At the DFT-r2SCAN level, Nb2Ru3Cu3 (space group #164) shows a density of 10.03 g/cc, a ⟨dNN⟩ of 2.546 Å, an a of 5.517 Å, a c-axis length of 8.540 Å and a mean separation ⟨d⟩ between niobium and its 12 closest neighbors of 2.734 Å.
According to DFT-r2SCAN, TiMn2AgLiSe6 (space group #149) has a density of 5.448 g/cc, a ⟨dNN⟩ of 2.605 Å, an a of 6.411 Å, a c-axis length of 6.392 Å, a mean separation ⟨d⟩ between silver and its 6 closest neighbors of 2.814 Å and a mean separation ⟨d⟩ between lithium and its 6 closest neighbors of 2.718 Å.